compound  symmetry  case  functional  remark  result
tetragonal Fe7Si  No. 139  (100)-oriented surface, 3.9-Å-thick slab  HISS  doubtful: it includes the strain energy of another functional's geometry  surface formation energy 1.86 J m⁻²
orthorhombic GaB4P5  No. 44  -  GFN1-xTB (tight binding)  -  calculated largest eigenvalue gap in the neighborhood of the Fermi level 1.051 eV; calculated HOMO-LUMO gap 1.051 eV
monoclinic AgNCO  No. 11  ultrathin sheet, 3L  rVV10  -  harmonic average of the effective mass of holes over crystal directions 1.524 m0
YPdAl  Pnma  (001) surface, 11.5 Å film  HSE03  -  DOS within ~0.2 eV of E_F 0.594 states/eV per atom
LuCuAs2  P4/nmm  (100) surface, 9.5 Å film  r²SCAN  -  DOS within ~0.2 eV of E_F 0.322 states/eV per atom
Cs2TeCl4I2  I4/mmm  (101) surface, 18.8 Å film  HSE  -  calculated minimum direct band gap 2.643 eV
PdCd  P4/mmm  (110) surface, 10.6 Å film  r2SCAN+rVV10  doubtful: it includes the strain energy of another functional's geometry  surface formation energy 1.41 J m⁻²
LaSm3N4  Pm-3m  -  HSE  -  atomic volume 16.6 Å^3/atom